Simulation summary

Q: What does PBEsol give for TaMnCoGa in F-43m?
A: The incompressibility is 235 GPa.

Task: estimate the PET-OMat-S (machine-learned potential) result for Ag2CuTaTe4 in P-42m.
Answer: incompressibility 21 GPa

Task: estimate the PBEsol result for Ba₃FeNb₂O₉ in P3̄m1, No. 164.
Answer: incompressibility 155 GPa

Q: What does EAM (force field) give for CoPdZr₄ in P4/mcc, No. 124?
A: The incompressibility is 127 GPa.

Q: What does PBEsol give for Nb₃Ni₄Si₄Ta in Pm, No. 6?
A: The incompressibility is 227 GPa.

Task: estimate the SOGGA result for AgCuIn₂Te₄ in I4̄2m, No. 121.
Answer: incompressibility 50 GPa

Q: What does PET-OMat-S (machine-learned potential) give for GeSb₂Ti₅ in I4/mcm, No. 140?
A: The incompressibility is 115 GPa.

Task: estimate the PET-OMAD-S (machine-learned potential) result for Pb₄Se₅Sr in Immm, No. 71.
Answer: incompressibility 47 GPa